DFT results

1. GeSi3C3Sn [P3m1], neutral tin antisite on the germanium site (Sn_Ge), 32-atom cell: PBE density of electronic states g(E) within roughly 0.4 eV on either side of the Fermi level 0.138 states/eV per atom